r²SCAN gives BaRh$_{2}$Ga (space group R$\bar{3}$m) a mean interband ε2 from 800 to 2500 nm of 20.
r²SCAN gives Nb$_{3}$V$_{2}$Mo (space group Cmmm) an electrons per atom (filled shells, Nb 4d) of 4.3, a band centre from the Fermi level (filled shells, Nb 4d) of -1.98 eV, an electrons per atom (filled shells, V 3d) of 3.8, a band centre from the Fermi level (filled shells, V 3d) of -1.44 eV, an electrons per atom (filled shells, Mo 4d) of 5.3 and a band centre from the Fermi level (filled shells, Mo 4d) of -2.06 eV.